{"compound": "B3 AlP", "system": "Nb replacing Al (Nb_{Al})", "method": "DD-RSH-CAM", "300 K emission peak width (FWHM) for capture of a CBM electron by the +1 charge state [eV]": 0.26}
{"compound": "zinc-blende ZnS", "space_group": "F-43m", "system": "Ba on Zn's site", "method": "DD-RSH-CAM", "remark": "a charge may not be stable", "300 K emission peak width (FWHM) for capture of a CBM electron by the +1 charge state [eV]": 0.48}
{"compound": "InAl3As4", "space_group": "P-43m", "system": "Li replacing Al (Li_{Al}), atomically ordered alloy", "method": "DD-RSH-CAM", "remark": "may be too deep; not converged with the cell's size", "300 K emission peak width (FWHM) for capture of a CBM electron by the -1 charge state [eV]": 0.31}
{"compound": "Mg3CdTe4", "space_group": "P-43m", "system": "Ge replacing Te (Ge_{Te}), atomically ordered alloy", "method": "DD-RSH-CAM", "emission FWHM at 300 K for hole capture in charge state -1 [eV]": 0.40}
{"compound": "HfZrO4", "space_group": "P-1", "system": "Co replacing Hf (Co_{Hf}), atomically ordered alloy", "method": "HSE", "remark": "this method missed its lab check on levels", "300 K emission peak width (FWHM) for capture of a CBM electron by the -1 charge state [eV]": 0.68}
{"compound": "Al4Sb3As", "space_group": "P-43m", "system": "C replacing Al (C_{Al}), atomically ordered alloy", "method": "HSE", "remark": "this method missed its lab check on levels", "emission FWHM at 300 K for hole capture in charge state 0 [eV]": 0.22}
{"compound": "Dy2O3", "space_group": "Ia-3", "system": "Cu on Dy's site, on the 8a site with 6 O neighbours at a mean 2.28 Å", "method": "DD-RSH-CAM", "remark": "this method missed its lab check on levels", "300 K emission peak width (FWHM) for capture of a CBM electron by the 0 charge state [eV]": 0.76}
{"compound": "MgZnSe2", "space_group": "P-4m2", "system": "Sn replacing Zn (Sn_{Zn}), atomically ordered alloy", "method": "DD-RSH-CAM", "300 K emission peak width (FWHM) for capture of a CBM electron by the +2 charge state [eV]": 0.44}